Simulation summary

crystal	symmetry	case	method	remark	calculated band gap [eV]
Rb4HI2Cl	Cmmm	-	hybrid DFT (HSE06)	-	4.0
MoW<sub>3</sub> intermetallic	Immm	+1% biaxial strain in the (010) plane	HSEsol	-	0.0
InB<sub>3</sub>N<sub>4</sub>	Cm	-	DD-RSH-CAM	-	2.1
FeTaO4	I-4m2	-1.2% biaxial strain in the (001) plane	PBEsol+U	-	2.1
ZnPd<sub>2</sub>In intermetallic	Fm-3m	-	HISS	-	0.0
NiAs-type IrSb	-	+3.6% uniaxial strain along [1-100], other dimensions held	hybrid DFT (HSE06)	-	0.0
Zn<sub>4</sub>SSe<sub>3</sub>	P-43m	at 4 GPa	DFT-PBEsol	-	1.6
iron nickel antimonide (FeNiSb)	P-62m	-	PBEsol+DMFT	not the ground state	0.0
MgHg<sub>3</sub>SeTe<sub>3</sub>	R3m	-1.6% biaxial strain in the (0001) plane	DFT (LDA)	-	0.0
PrPdSn intermetallic	P-62m	-	hybrid DFT (HSE06)	-	0.0
zinc mercury tungsten oxide (Zn<sub>3</sub>HgW<sub>2</sub>O<sub>8</sub>)	P1	+2.4% uniaxial strain along [001]	hybrid DFT (HSE06)	-	2.1
molybdenum palladium silicide (Mo<sub>4</sub>PdSi<sub>5</sub>)	P4/mmm	on the lattice of Ru4PdSi5	DFT (r2SCAN)	-	0.0